Calculated properties

1. ZnO(0001) (wurtzite, hydroxylated, 5.6 bridging OH/nm²), surface Zn atom (bonded to 4 O; 1.3 Å below the adsorbate-free surface's top heavy atom; one of 3 alike) beside reacted GaMe3 (split into C2H6Ga (on O) and CH3 (on Zn)), adsorbed at an areal density of 0.92/nm²: PBEsol ΔSCF on r2SCAN+rVV10 geometries (remark: its lab check passed, but had no case like this; the slab has an unscreened polarization field; the slab's own field lowers the top's lines by roughly 0.2 eV against the substrate's; its calibration, in a metal, may not carry over; other products may be lower) Zn 2p3/2 BE (vs. E_vac of the adsorbate-free surface, one-point calibration to experiment) 1024.65 eV
2. a-InGaZnO4 (6.9 OH/nm²), surface Zn atom (bonded to 3 O, and to Cl of the adsorbate; 0.8 Å below the adsorbate-free surface's top heavy atom) beside intact adsorbed AlMe2Cl, adsorbed at an areal density of 0.86/nm²: HSE06 ΔSCF on r2SCAN+rVV10 geometries (remark: its lab check passed, but had no case like this; one small patch, and a learned potential made the glass; the surface is metastable, as it has a lower form; its calibration, in a metal, may not carry over; a bond of the surface opens) Zn 2p3/2 BE (vs. E_vac of the adsorbate-free surface, one-point calibration to experiment) 1026.68 eV